Computed values

ZrK3Se3 (C2/m); r²SCAN+rVV10; hole mass 2° off the c-axis 1.8 m_e; hole effective mass at 2° from the a* axis 2.7 m_e
AgPS (Pnma); r2SCAN meta-GGA; hole mass along the b-axis 0.18 m_e; effective mass of holes in the c direction 1.0 m_e; a-axis hole effective mass 1.3 m_e
CsTlGeI4 (I4mm); r²SCAN+rVV10; mh* (ab plane) 0.076 m_e
GdCd4O(BO3)3 (Cm); r2SCAN meta-GGA; hole mass along the b-axis 2.0 m_e; m* of holes at 29° from the normal to (001) 2.4 m_e; m*h (7° off [10−1]) 9.7 m_e
Bi2Sr5Te2S6 (P-3m1); r²SCAN+rVV10; mh* (ab plane) 1.1 m_e
ScKRb2Br6 (C2/m); r²SCAN+rVV10; hole mass along the b-axis 1.1 m_e; hole mass 4° off the c-axis 6.6 m_e; hole effective mass at 4° from the a* axis 47 m_e
C12H8Cl2N2 (P2_1/c); r²SCAN+rVV10; hole mass along the b-axis 7.8 m_e; m* of holes at 10° from the normal to (001) 34 m_e
PtC4N2H16Cl6 (Immm); r²SCAN+rVV10; a-axis hole effective mass 2.0 m_e
ordered AuBr0.75Cl0.25 (Cmm2); r²SCAN+rVV10; hole mass along the b-axis 0.45 m_e; a-axis hole effective mass 0.63 m_e; effective mass of holes in the c direction 14 m_e
C12H12CdCl2N2 (C2/c); r²SCAN+rVV10; hole effective mass at 7° from the a* axis 1.6 m_e; hole mass along the b-axis 8.9 m_e; hole mass 7° off the c-axis 9.9 m_e
Cd2Cs3GeCl9 (P-3m1); r²SCAN+rVV10; mh* (ab plane) 0.71 m_e; effective mass of holes in the c direction 0.92 m_e
FeCaGe2O6 (P2_1/c); r²SCAN+U; effective mass of holes in the c direction 15 m_e
ScCdRbSe3 (P2_1/m); r²SCAN+rVV10; m*h (4° off [101]) 0.58 m_e; hole mass along the b-axis 0.95 m_e; m*h (4° off [10−1]) 5.2 m_e
V4O3F9 (P1); r²SCAN+U; m*h (4° off [1−10]) 2.1 m_e; m*h (6° off [110]) 19 m_e
EuCa2SbBr3 (P4/mmm); r²SCAN+rVV10; mh* (ab plane) 11 m_e; effective mass of holes in the c direction 13 m_e
CdRbCsH4 (Cmcm); r2SCAN meta-GGA; effective mass of holes in the c direction 1.0 m_e; a-axis hole effective mass 1.9 m_e; hole mass along the b-axis 2.2 m_e